Formula & Symmetry & System & Functional & Seebeck coefficient (1e+18 cm⁻³ doping, 600 K) [μV/K] & Seebeck coefficient (1e+19 cm⁻³ doping, 600 K) [μV/K] & Seebeck coefficient (1e+20 cm⁻³ doping, 600 K) [μV/K] \\
\hline
barium zincate & P3_121 & conduction electrons & r²SCAN with spin–orbit coupling & -464 & -270 & -104 \\